First-principles data

amorphous gallium-zinc oxide (1:1 Ga:Zn), O atom (bonded to 1 Ga and 3 Zn; 2.99 Å from the defect) at interstitial H (charge -1; as H on metal; nearest metals Zn at 1.6 Å, Zn at 1.8 Å, Ga at 3.1 Å, Ga at 3.2 Å and Zn at 3.3 Å)
functional: LAK on r2SCAN geometries
remark: such values missed their lab check; a learned potential made the glass; usually not the lowest form at this charge
quadrupole coupling C_Q of ¹⁷O: 2.24 MHz

amorphous indium-gallium oxide (1:5 In:Ga), O atom (bonded to 3 Ga; 2.15 Å from the defect) at an O vacancy (charge +2; the missing O was bonded to 1 In and 2 Ga; nearest metals Ga at 2.4 Å, Ga at 2.6 Å, In at 2.6 Å, In at 3.0 Å and Ga at 3.1 Å)
functional: LAK on r2SCAN geometries
remark: such values missed their lab check; a learned potential made the glass; includes a lasting rearrangement of the glass
quadrupole coupling C_Q of ¹⁷O: 5.29 MHz

amorphous indium-zinc oxide (1:2 In:Zn), O atom (bonded to 1 In and 3 Zn; 2.70 Å from the defect) at an O vacancy with one H 3.9 Å away (charge -1; as H on metal; the missing O was bonded to 1 In and 3 Zn; the metals nearest to the vacant site are In at 1.7 Å, Zn at 1.8 Å, In at 2.4 Å, In at 2.5 Å and Zn at 3.2 Å)
functional: r2SCAN meta-GGA
remark: such values missed their lab check; a learned potential made the glass; it may ionize in a larger cell; metals trap two of the electrons, and in HSE06 such forms are almost never as stable as charge +1; includes a lasting rearrangement of the glass
quadrupole coupling C_Q of ¹⁷O: -1.97 MHz
field-gradient asymmetry η: 0.68

amorphous oxide with a metal composition of In:Ga:Zn = 1:1:2, O atom (bonded to 2 In and 1 Zn; to 2 In and 2 Zn without the defect; 3.76 Å from the defect) at interstitial H (charge +1; as a hydroxyl; nearest metals Zn at 2.3 Å, Zn at 2.4 Å, Ga at 2.8 Å, Zn at 3.1 Å and Ga at 3.2 Å)
functional: LAK on r2SCAN geometries
remark: such values missed their lab check; a learned potential made the glass
quadrupole coupling C_Q of ¹⁷O: -2.37 MHz